RuSi (Pm-3m), in uniaxial strain normal to (111), lateral lattice held / r²SCAN / longitudinal stiffness coefficient in the linear elastic regime 378 GPa